Calculations on the neutral vanadium self-interstitial in V5P3 (No. 193) (32-atom supercell) with r²SCAN (remark: doubtful: the result may have an error that comes from the set-up or the analysis) yield a greatest distance moved by any host atom of 1.694 Å. Calculations on the Ti3Ru2Pt (110) surface (No. 123) (6.6 Å thick) with HSE (remark: doubtful: it includes the strain energy of another functional's geometry) yield a specific surface energy of 2.11 J/m^2. With GGA-PBEsol, we obtain for ordered W0.75Mo0.25C (No. 187) a calculated band gap of 0.00 eV. Calculations on RuCoCu2 (No. 123) with r²SCAN (remark: doubtful) yield a lowest Γ-point phonon frequency excluding acoustic modes (imaginary reported as negative) of 112.5 cm-1. With HSE, we obtain for a substitutional Sr impurity at the Mg site (Sr_Mg) in MgB4 (No. 62) (on 1 of 8 sublattice sites) a calculated widest gap in the density of states around E_F of 0.645 eV and a calculated highest occupied to lowest unoccupied eigenvalue gap of 0.645 eV. With HSE, we obtain for a substitutional N impurity at the Se site (N_Se) in Sc2CuSe (No. 11) (on 1 of 8 sublattice sites) a density of states N(E) averaged over approximately E_F ± 0.4 eV of 0.454 states/eV per atom. With r2SCAN+rVV10, we obtain for the (100) surface of Y5CS5 (C2/m) (5.7 Å film) a workfunction of 3.26 eV. Calculations on Ca2AgIn8 (No. 123) with r2SCAN+D4 yield a density of states N(E) averaged over approximately E_F ± 0.4 eV of 0.405 states/eV per atom. As measured, undoped ZnTe (F-43m) has a band gap of 2.2 eV (approximate). Calculations on a substitutional Ag impurity at the Zn site (Ag_Zn) in ZnTe (No. 181) (on 1 of 12 sublattice sites) with MS0 yield a calculated widest gap in the density of states around E_F of 0.495 eV and a calculated highest occupied to lowest unoccupied eigenvalue gap of 0.000 eV. Calculations on a substitutional P impurity at the O site (P_O) in Ba2OTe (No. 129) (on 1 of 8 sublattice sites) with AK13 yield a net magnetic moment of the simulation cell (spin only) of 0.987 Bohr magnetons and a largest single-site spin moment (m_max) of 0.344 Bohr magnetons. With GGA-PBEsol, we obtain for FeIr2Rh (Pmm2) (remark: not the ground state) a magnetic moment per atom of 0.56 μB per atom. With AM05, we obtain for a neutral Hf vacancy in HfZrNb2Sn2 (I4mm) (30-atom cell) a density of states N(E) averaged over approximately E_F ± 0.4 eV of 0.717 states/eV per atom. Calculations on Co4PdNi (No. 156) with GGA-PBEsol (remark: without LO-TO splitting) yield a highest phonon wavenumber at q = 0 (without LO–TO splitting) of 306 cm-1. With vdW-DF3-opt1, we obtain for a sheet of SiAs2 a CBM depth below vacuum of 4.06 eV. With r²SCAN, we obtain for Mg2WPd9 (No. 123) a length of lattice vector a of 3.904 Å and a c-axis lattice parameter of 11.88 Å. With GGA-PBEsol, we obtain for a sheet of Zn2In2S5 a calculated highest occupied to lowest unoccupied eigenvalue gap of 0.000 eV. With N12-SX, we obtain for a substitutional Bi impurity at the Si site (Bi_Si) in MnAlSi (No. 107) (on 1 of 16 sublattice sites) a calculated widest gap in the density of states around E_F of 1.800 eV and a calculated highest occupied to lowest unoccupied eigenvalue gap of 0.000 eV. Calculations on the (110) surface of Ti4NbCN4 (I4/mmm) (8.5 Å film) with HSE yield a calculated band gap of 0.00 eV. Calculations on CaAuBi (No. 36) with r²SCAN yield a length of lattice vector a of 4.806 Å, a b of 8.323 Å and a c-axis lattice parameter of 7.859 Å. Calculations on the (110) surface of K3BAs2 (C2/c) (6.3 Å film) with DFT-LDA yield a CBM depth below vacuum of 2.03 eV. With r²SCAN, we obtain for a (110) film of Ti6C5 (around 9 angstroms thick, outermost titanium swapped out for niobium) a density of states N(E) averaged over approximately E_F ± 0.2 eV of 0.399 states/eV per atom, a spin polarisation in the vicinity of the Fermi level of 11.62 % and a largest single-site spin moment (m_max) of 0.148 Bohr magnetons. Calculations on a (110) film of Fr2Se (around 15 angstroms thick, outermost francium swapped out for potassium) with r²SCAN yield a CBM depth below vacuum of 2.20 eV. Calculations on MgPt3 (No. 65) with GGA-PBEsol yield a density of states N(E) averaged over approximately E_F ± 0.4 eV of 0.652 states/eV per atom, a G_H of 86.75 GPa, an isotropic Young's modulus in the Voigt–Reuss–Hill (VRH) scheme of 229.4 GPa and a Poisson's ratio ν_H in the Hill approximation of 0.322. With HSEsol, we obtain for the AuCd-type MoPt (110) surface (5.8 Å thick) (remark: doubtful: it includes the strain energy of another functional's geometry) a specific surface energy of 3.34 J/m^2. Calculations on the (010) surface of ScAgF4 (P21/c) (10.3 Å film) with r²SCAN yield a calculated band gap of 2.73 eV. Calculations on a substitutional Sb impurity at the Bi site (Sb_Bi) in BaBi3 (No. 221) (on 1 of 24 sublattice sites) with HSE (remark: doubtful: it includes the strain energy of another functional's geometry) yield a substitution energy of 0.10 eV. Calculations on a substitutional Mo impurity at the Cr site (Mo_Cr) in NbCrPt6 (No. 123) (on 1 of 4 sublattice sites) with WC yield a density of states N(E) averaged over approximately E_F ± 0.4 eV of 0.780 states/eV per atom, a spin polarisation in the vicinity of the Fermi level of 43.49 %, a net magnetic moment of the simulation cell (spin only) of 12.94 Bohr magnetons and a largest single-site spin moment (m_max) of 3.435 Bohr magnetons. With GGA-PBEsol, we obtain for Y2PdGe (No. 38) a lowest Γ-point phonon frequency excluding acoustic modes (imaginary reported as negative) of 92.32 cm-1. Calculations on a substitutional Cl impurity at the F site (Cl_F) in elpasolite Rb2NaTiF6 (on 1 of 24 sublattice sites) with r2SCAN+D3(BJ) yield a spin polarisation in the vicinity of the Fermi level of 100 %, a net magnetic moment of the simulation cell (spin only) of 4 Bohr magnetons and a largest single-site spin moment (m_max) of 0.782 Bohr magnetons. Measurements on ThPt4Ge12 (Im-3) find a = 8.593 Å (filled skutterudite). Calculations on ThPt4Ge12 (No. 204) with r²SCAN yield a length of lattice vector a of 8.628 Å. Calculations on a neutral Ni-on-Ga antisite (Ni_Ga) (12-fold site) in UNiGa5 (No. 123) (28-atom supercell) with HSE12s (remark: not the ground state) yield a density of states N(E) averaged over approximately E_F ± 0.4 eV of 0.298 states/eV per atom, a spin polarisation in the vicinity of the Fermi level of -6.92 % and a largest single-site spin moment (m_max) of 1.971 Bohr magnetons. With SevenNet-0 (machine-learned potential), we obtain for SnC5Si2 (No. 82) a volume per atom of 10.3 Å3/atom.